First-principles data

CaSc2O4 (calcium scandium oxide) (Pnma, no. 62) was studied in DFT (r2SCAN), where its static dielectric constant κ equals 20.1.